Relaxed structures from a DFT study of Be on Si's site in SiC (F-43m); 3C polytype

They can include metastable forms, forms that only their symmetry keeps from distorting, and reference structures, such as a clean host or a free molecule. Many lattices were held, and may come from another functional. Learned potentials proposed many of the starting structures, and made any amorphous part.

A supercell with the defect (1 Be, 108 C and 107 Si atoms, charge -1, net moment 1 μB), relaxed in HSE06:
216
Lattice="0 13.0701 0 -13.0701 0 0 0 0 13.0701" pbc="T T T"
Si -8.718 -0.001 -0.001
Si -4.35 0 0
Si -6.534 2.177 -0.001
Si -0.001 4.352 -0.001
Si -10.893 6.536 -0.001
Si -2.177 6.536 0
Si -4.353 8.717 0
Si 0 8.72 0
Si -6.534 10.893 0
Si -2.158 10.912 0.015
C -7.625 1.089 1.089
C -3.268 1.089 1.089
C -9.795 3.275 1.088
C -5.446 3.268 1.089
C -1.095 3.269 1.088
C -11.981 5.445 1.089
C -7.623 5.448 1.089
C -3.269 5.447 1.089
C -9.802 7.624 1.089
C -5.446 7.624 1.089
C -1.09 7.625 1.089
C -11.981 9.802 1.089
C -7.623 9.801 1.089
C -3.27 9.8 1.088
C -9.801 11.975 1.088
C -5.445 11.981 1.089
C -1.09 11.98 1.096
C -11.883 1.187 1.186
Si -6.534 -0.001 2.176
Si -8.714 2.176 2.176
Si -4.352 2.173 2.173
Si -0.022 2.182 2.181
Si -10.894 4.356 2.176
Si -6.534 4.356 2.177
Si -2.18 4.355 2.174
Si -8.714 6.536 2.177
Si -4.356 6.536 2.177
Si -0.001 6.536 2.176
Si -10.897 8.718 2.173
Si -6.534 8.714 2.177
Si -2.177 8.719 2.178
Si -8.715 10.89 2.174
Si -4.351 10.893 2.178
Si -0.016 10.911 2.151
Si -10.888 13.048 2.181
Si -2.159 13.054 2.151
C -9.796 1.088 3.273
C -5.446 1.09 3.267
C -1.095 1.088 3.269
C -11.982 3.274 3.274
C -7.624 3.268 3.267
C -3.269 3.268 3.267
C -9.802 5.446 3.267
C -5.446 5.446 3.267
C -1.091 5.447 3.267
C -11.981 7.624 3.267
C -7.624 7.624 3.267
C -3.268 7.625 3.267
C -9.802 9.801 3.267
C -5.446 9.802 3.267
C -1.086 9.801 3.269
C -11.982 11.975 3.269
C -7.623 11.979 3.267
C -3.269 11.984 3.269
Si -2.177 10.893 4.35
Si -0.001 -0.001 4.351
Si -10.894 2.176 4.356
Si -6.534 2.177 4.355
Si -2.18 2.175 4.355
Si -8.714 4.356 4.355
Si -4.356 4.356 4.355
Si -0.004 4.36 4.359
Si -10.893 6.536 4.355
Si -6.535 6.535 4.356
Si -2.179 6.536 4.356
Si -8.714 8.714 4.355
Si -4.355 8.715 4.356
Si -0.002 8.716 4.353
Si -10.896 10.89 4.355
Si -6.534 10.891 4.356
Si -8.711 13.066 4.359
Si -4.354 13.068 4.354
C -11.982 1.089 5.445
C -7.623 1.089 5.447
C -3.269 1.089 5.447
C -9.803 3.267 5.445
C -5.446 3.268 5.445
C -1.091 3.267 5.446
C -11.981 5.447 5.447
C -7.625 5.445 5.445
C -3.268 5.446 5.446
C -9.802 7.624 5.445
C -5.446 7.624 5.446
C -1.089 7.624 5.446
C -11.981 9.801 5.447
C -7.624 9.802 5.446
C -3.267 9.803 5.446
C -9.803 11.979 5.446
C -5.446 11.981 5.446
C -1.089 11.981 5.444
Si -10.894 -0.001 6.536
Si -6.534 -0.001 6.536
Si -2.177 0 6.536
Si -8.715 2.177 6.536
Si -4.356 2.178 6.536
Si -0.001 2.177 6.536
Si -10.893 4.355 6.536
Si -6.535 4.357 6.535
Si -2.179 4.356 6.536
Si -8.714 6.535 6.535
Si -4.357 6.536 6.535
Si -0.001 6.536 6.536
Si -10.892 8.714 6.536
Si -6.534 8.713 6.535
Si -2.178 8.715 6.535
Si -8.714 10.891 6.536
Si -4.355 10.892 6.535
Si 0 10.893 6.536
C -9.803 1.089 7.624
C -5.446 1.089 7.624
C -1.089 1.089 7.624
C -11.981 3.267 7.624
C -7.624 3.268 7.624
C -3.268 3.268 7.624
C -9.803 5.446 7.624
C -5.446 5.446 7.624
C -1.089 5.447 7.624
C -11.981 7.624 7.624
C -7.624 7.624 7.624
C -3.267 7.625 7.624
C -9.802 9.802 7.624
C -5.445 9.803 7.625
C -1.09 9.803 7.625
C -11.981 11.981 7.624
C -7.623 11.981 7.624
C -3.267 11.98 7.625
Si -4.353 0.001 8.717
Si 0 0 8.721
Si -10.897 2.173 8.719
Si -6.534 2.178 8.714
Si -2.177 2.178 8.719
Si -8.715 4.355 8.714
Si -4.355 4.356 8.715
Si -0.002 4.354 8.716
Si -10.892 6.536 8.714
Si -6.535 6.536 8.713
Si -2.178 6.536 8.715
Si -8.714 8.715 8.715
Si -4.354 8.716 8.716
Si 0.001 8.717 8.717
Si -10.892 10.893 8.719
Si -6.534 10.892 8.715
Si -2.173 10.897 8.72
Si -8.716 13.068 8.716
C -11.981 1.089 9.803
C -7.623 1.089 9.801
C -3.27 1.088 9.8
C -9.803 3.268 9.801
C -5.446 3.268 9.802
C -1.086 3.27 9.801
C -11.981 5.447 9.801
C -7.624 5.446 9.802
C -3.267 5.446 9.803
C -9.802 7.624 9.802
C -5.445 7.625 9.802
C -1.09 7.625 9.803
C -11.982 9.801 9.8
C -7.624 9.803 9.803
C -3.267 9.803 9.803
C -9.8 11.984 9.801
C -5.445 11.98 9.803
C -1.089 11.982 9.805
Si -6.534 0 10.893
Si -2.157 0.015 10.913
Si -8.715 2.175 10.89
Si -4.351 2.178 10.893
Si -0.016 2.151 10.911
Si -10.896 4.355 10.89
Si -6.534 4.356 10.891
Si -2.177 4.35 10.893
Si -8.714 6.536 10.891
Si -4.355 6.536 10.892
Si 0 6.536 10.893
Si -10.892 8.719 10.893
Si -6.534 8.715 10.892
Si -2.173 8.72 10.897
Si -13.055 10.913 10.913
Si -8.72 10.893 10.893
Si -4.35 10.897 10.897
Si -10.919 13.054 10.911
C -9.801 1.088 11.975
C -5.446 1.089 11.98
C -1.09 1.097 11.981
C -11.982 3.269 11.975
C -7.624 3.268 11.979
C -3.27 3.27 11.984
C -9.802 5.446 11.979
C -5.446 5.447 11.981
C -1.089 5.445 11.981
C -11.981 7.625 11.98
C -7.623 7.624 11.981
C -3.267 7.625 11.98
C -9.8 9.8 11.984
C -5.445 9.803 11.98
C -1.089 9.805 11.982
C -11.974 11.981 11.981
C -7.625 11.981 11.981
C -3.265 11.981 11.981
Be -0.141 12.929 12.929
Si -10.888 2.183 13.048
Si -2.16 2.152 13.054
Si -8.71 4.36 13.066
Si -4.354 4.354 13.068
Si -6.534 6.536 13.069
Si -8.716 8.716 13.068
Si -10.918 10.911 13.054
